Calculated properties

Within rev-vdW-DF2, CH₂CHCH₂(a) → CH₂CHCH(a) + H(a) on the Ru(0001) facet is found to have a C-H distance in the transition state (breaking bond) of 1.56 Å, a magnitude of the transition state's imaginary frequency (rigid slab) of 822 cm-1, a net Bader charge on the adsorbate in the transition state of -0.53 e and a zero-point correction to the forward barrier of -0.13 eV. Within PBEsol ΔSCF on r²SCAN+rVV10 geometries, a Cl atom (no bond to the surface; accepting 4 H bonds from O) of reacted Si2Cl6 (split into Cl5Si2 (on O) and Cl (with no bond to the surface)) on a-HfO₂ functionalized with OH at 6.7 groups/nm² (θ = 0.84 nm⁻²) (remark: its lab check passed, but had no case like this; one small patch, and a learned potential made the glass; other products may be lower) is found to have a core-level Cl 2p3/2 binding energy (from the vacuum level of the adsorbate-free surface, calibrated to one measured line) of 202.10 eV. Within HSE06 on r²SCAN+rVV10 geometries, layered Al-doped Pca2₁ HfO₂, Al on 12.5% of cation sites filling adjacent cation planes ⊥ b in turn, with compensating vacancies on 3.12% of O sites (no applied stress, Hf₂₈Al₄O₆₂ supercell, polarity inversion in 32 f.u. via the lowest-energy unconstrained route found) (remark: not checked against measurements) is found to have a switching barrier of 19.0 meV per formula unit. Within rev-vdW-DF2, the surface step Mo(CO)(ads) → Mo(ads) + CO(ads) on Mo₃Si(110) with Si termination (remark: this method puts whole depositions too far uphill) is found to have a reaction energy (each species adsorbed separately) of 0.11 eV. Within PBEsol on HSE06 geometries, the vacancy-tungsten pair (V_{In}–W_{In}) in monoclinic indium gallium zinc oxide [P2/m, #10] (Ga and Zn ordered in rows, charge +2, spin 1, on the In site with 6 O at a mean 2.19 Å and the In site with 6 O at a mean 2.19 Å, about C2 symmetry, nucleus: Zn with 5 O at 1.95 to 2.18 Å, 2.04 Å from the atom with the most spin, mean of 2 alike) is found to have a quadrupole coupling eQVzz/h of ⁶⁷Zn of 13.2 MHz and a net spin on the atom (in its Voronoi cell) of 0.053 electrons. The reaction N-H* + HfCl4 → N-HfCl3* + HCl at a full inhibitor layer of 2,2,6,6-tetramethyl-3,5-heptanedione (enol) (bound by Hthd + NH2* → C11H19O2* + NH3; 1.7 per nm²) on NH₂/NH-terminated amorphous Si₃N₄ (4.3 NH₂/nm², 4.3 NH/nm²) (1.16 nm² of surface per supercell) was studied in HSE06-D3(BJ)//r²SCAN+rVV10 (remark: not checked against measurements; a higher saddle may lie on the way; its edge-sharing tetrahedra may be unusually reactive; one patch of a glass that a learned potential made; the slab has a lower form), where its transition-state energy (relative to the separated reactants) equals 2.10 eV, its activation barrier (from the adsorbed state) equals 2.59 eV and its shift of the transition-state energy by the inhibitor (inhibited less uninhibited surface, each at its best site) equals 3.60 eV. the elementary step CHOH* → COH* + H* on the Al-terminated (110) surface of γ-TiAl was studied in harmonic transition-state theory on RPBE//rev-vdW-DF2, where its log10 of the forward rate constant in s⁻¹ (200 °C) equals 10.8, its log10 of the forward rate constant in s⁻¹ (300 °C) equals 11.2, its log10 of the forward rate constant in s⁻¹ (400 °C) equals 11.5 and its log10 of the backward rate constant in s⁻¹ (300 °C, per site at unit coverages) equals 6.0. Within PBE0-D3(BJ)//ωB97X-D3(BJ), the gas-phase dissociative electron attachment e⁻ + AlMe(OEt) → AlMe + OEt⁻ (remark: not checked against measurements) is found to have a thermochemical threshold energy at 0 K of 1.83 eV. polar orthorhombic (Pca21) HfO₂ with Y on 6.25% of the cation sites and compensating vacancies on 1.56% of the O sites (biaxially strained (+2%) (001) film, one Hf₃₀Y₂O₆₃ special quasi-random supercell, monodomain state, direction 1 the long axis and direction 3 the polar axis, with P measured from fluorite) was studied in r²SCAN (remark: not checked against measurements), where its piezoelectric constant d33,f of a clamped film (along its normal) equals -5.79 pm/V. Within r²SCAN+rVV10, Ir/1H-WS₂ free-standing monolayer with two adjacent top-face S monovacancies (one Ir atom) (adsorption from the upper side, relaxed) is found to have a Bader charge of Ir of -0.43 e, a Hirshfeld moment of Ir of 0.68 μB, a net spin moment of 1 μB and a shortest Ir-W distance of 2.47 Å. gaseous Co(C2H4) (name: (ethylene)cobalt) was studied in CCSD(T)//ωB97X-D3(BJ) (remark: not checked against measurements; a ground state's spin is unsure), where its vertical ionization energy equals 6.16 eV, its adiabatic ionization energy equals 6.21 eV, its vertical electron affinity equals 0.52 eV, its adiabatic electron affinity equals 0.56 eV and its anion vertical detachment energy equals 0.57 eV. Within r²SCAN, the 10 O atoms (those within 4 Å of the defect) at an O vacancy (charge +2; the missing O was bonded to 3 In; nearest metals In at 2.3 Å, In at 2.5 Å, In at 2.7 Å, Ga at 3.3 Å and Ga at 3.9 Å) in amorphous In-Ga-Zn oxide (In:Ga:Zn = 1:2:1) (remark: not checked against measurements; a learned potential made the glass; without the cell's charged background, about 0.2 eV higher per unit of positive charge) is found to have a mean initial-state O 1s binding-energy shift (relative to the same atoms without the defect) of 0.30 eV. Within optB88-vdW//rev-vdW-DF2, Mo(CH2CHCH) adsorbed on Mo(110) (remark: the same calculation in rev-vdW-DF2 missed its lab check) is found to have a formation energy (against Mo(s), CH4(g) and H2(g)) of 2.85 eV. Y on Zn's site in ZnTe [F-43m] was studied in HSE (remark: the carriers may be the host's own; this method missed its lab check), where its highest stable charge equals 1 e. Interstitial phosphorus (Pᵢ) diffusion in cubic copper [Fm-3m, #225] was studied in RPBE on rescaled r²SCAN geometries (remark: not checked against measurements), where its migration barrier for diffusion in three dimensions (without zero-point energy) equals 0.54 eV and its migration barrier for diffusion in three dimensions (with zero-point energy from r2SCAN) equals 0.53 eV. gaseous CoOI2 (name: diiodooxocobalt) was studied in B2GP-PLYP-D3(BJ)//ωB97X-D3(BJ) (remark: not checked against measurements; a ground state's spin is unsure; not a one-electron transition, so may not be a spectrum's first strong band; probably a little low, as the bonds to iodine come out too short), where its vertical electron affinity equals 3.43 eV. Within PBEsol ΔSCF on r²SCAN geometries, a vacancy of O next to a vacancy of O in HfSiO4 [I41/amd] (charge 0, atom: Hf with 6 O at 2.10 to 2.30 Å, 2.2 Å from the defect) (remark: such values missed their lab check, which had only other elements; the frozen core may make Hf's shifts 10 to 20% too large) is found to have a core-level Hf 4f binding-energy shift (relative to the perfect crystal) of -1.00 eV. Within LC-ωPBE-D3(BJ)/SMD//B3LYP-D4 with no outer waters, the aqueous equilibrium [La(H2O)9]³⁺ + C2H4O7P2⁴⁻ ⇌ [La(C2H4O7P2)(H2O)5]⁻ + 4 H2O (ligand, in any protonation state: 1-hydroxyethane-1,1-diphosphonate) (remark: the same calculation in ωB97M-V/SMD missed its lab check; the method's mean absolute error on like measurements is 8.8 log units) is found to have a log10 of the binding constant at 25 °C of 29.3. Within rev-vdW-DF2, cyclo[CH(CH₂CH₃)CH₂CH₂CH₂CH₂] on the Ni termination of δ-Ni₂Si(100) (cell axes b < a < c) (remark: this method missed its lab check on binding energies) is found to have a harmonic free energy of adsorption at 10 Pa (200 °C) of 0.35 eV, a harmonic free energy of adsorption at 10 Pa (300 °C) of 0.61 eV and a harmonic free energy of adsorption at 10 Pa (400 °C) of 0.87 eV. The etch step *InF + *O + HF(g) + H2O(g) → *InF-F + *O-H + H2O(g) (HF splitting its H-F bond over InF and O, with H2O as the proton's relay) on fluorinated (111) surface of bixbyite In₂O₃ bearing 3.4 bridging fluorine atoms per square nanometer (at a site with one In that starts bonded to O at 2.15, O at 2.16, O at 2.20, O at 2.25, O at 2.27 and F at 2.28 Å, 1.78 nm² cell) was studied in r²SCAN+rVV10 (remark: not checked against measurements), where its co-adsorption energy of both molecules before reaction (negative if bound) equals -2.32 eV. wz-GaN:Mg,Sn with 4.17% Mg and 4.17% Sn as percentages of all cation sites (zero pressure, one Ga₄₄Mg₂Sn₂N₄₈ SQS) was studied in GGA-PBEsol (remark: not checked against measurements), where its electromechanical coupling kt² equals 1.8 %. a near-interfacial silicon vacancy in a SiO₂/Si₀.₇₅Ge₀.₂₅ heterostructure ((001) orientation, Si₀.₇₅Ge₀.₂₅ strained in plane to match silicon) (2.0 Å into the Si0.75Ge0.25 from interface 2, at a site bonded to 4 Si, Fermi level at the VBM of Si0.75Ge0.25, against Si) was studied in HSE (remark: one site in one model; includes a wider rearrangement of the stack; not converged with the cell's size; not checked against measurements), where its formation energy (charge +2) equals 3.69 eV. One NO molecule in amorphous SiOCN containing 11 atomic percent hydrogen (modeled as Si₄₀O₄₀N₁₈C₁₀H₁₄) (at one cell's bottleneck, in a ring of 10 Si, 2 C, 2 N and 6 O atoms, centred 2.16 Å from the nearest atom of the undisturbed glass, closest contact N to O 2.30 Å) was studied in PBE0-D3(BJ) on r²SCAN+rVV10 geometries (remark: not checked against measurements; the glass is a bond-switching model; the search can miss sites where the gas takes an electron or reacts), where its barrier to permeation (highest point of the easiest path through the glass, relative to the free gas) equals 0.53 eV and its barrier to diffusion (highest point of the easiest path through the glass, relative to the lowest site) equals 0.86 eV. gaseous WF5(NH2) (name: amidopentafluorotungsten) was studied in binary-encounter-Bethe (BEB) theory on Hartree-Fock orbitals with an ωB97M-V threshold (remark: not checked against measurements; Hartree-Fock's electronic state may differ from DFT's), where its electron-impact ionization rate coefficient (Maxwellian electrons, kT = 2 eV) equals 3.9e-17 m³/s, its electron-impact ionization rate coefficient (Maxwellian electrons, kT = 3 eV) equals 4.6e-16 m³/s, its electron-impact ionization rate coefficient (Maxwellian electrons, kT = 5 eV) equals 4.7e-15 m³/s and its electron-impact ionization rate coefficient (Maxwellian electrons, kT = 10 eV) equals 3.8e-14 m³/s.